DFT results

Crystal	Symmetry	Case	Functional	Remark	Hall carrier density at 295 K from the absolute value of the average Hall coefficient [×10²² cm⁻³]	Hall mobility at 295 K divided by the mean free path in nm [cm2/V·s]
lanthanum rhodium germanide (LaRhGe2)	Cmcm	r2SCAN structure, axes c < a < b	r2SCAN + Boltzmann transport with a constant mean free path	this method missed its lab check; so anisotropic that a polycrystal's value can lie far from the mean	3.40	1.24
Ca-Ir-In compound CaIrIn4	Pmma	r2SCAN structure, axes b < c < a	PBEsol + Boltzmann transport with a constant mean free path	the same calculation in r2SCAN missed its lab check	0.906	2.34
Ca-Ag compound CaAg2	Imma	r2SCAN structure, axes a < b < c	r2SCAN + SOC + Boltzmann transport with a constant mean free path	the same calculation in r2SCAN missed its lab check	1.50	2.71
Cu3Ti-type SnCu3	-	r2SCAN structure, axes a < c < b	r2SCAN + Boltzmann transport with a constant mean free path	this method missed its lab check	4.89	1.31
Ca5Pt2	C2/c	r2SCAN structure, axes b < c < a	LAK + Boltzmann transport with a constant mean free path	the same calculation in r2SCAN missed its lab check	1.70	1.32
LuNiGa	Pnma	r2SCAN structure, axes b < a < c	r2SCAN + Boltzmann transport with a constant mean free path	this method missed its lab check; so anisotropic that a polycrystal's value can lie far from the mean	3.19	1.35
Rh-Al compound Rh2Al9	P2_1/c	r2SCAN structure, axes a < b < c	r2SCAN + SOC + Boltzmann transport with a constant mean free path	the same calculation in r2SCAN missed its lab check	1.34	1.81
sylvanite AuAgTe4	-	r2SCAN structure, axes b < a < c	r2SCAN + Boltzmann transport with a constant mean free path	this method missed its lab check; without dispersion, so weakly bound layers or chains may lie too far apart; its Fermi surface is small, so slight doping could change this greatly; it has a gap, or nearly one, in some functional, so may be no metal; the bands' parts of the mean Hall coefficient nearly cancel, so unequal scattering could change even its sign; so anisotropic that a polycrystal's value can lie far from the mean	0.0372	2.05